Task: estimate the PBEsol result for VMn2Ga (P4/mmm) (remark: doubtful).
Answer: net magnetization 0.51 μB per atom
Experiment gives VMn2Ga (L21, Fm-3m) a saturation moment per atom of 0.47 μB (at 4.2 or 5 K).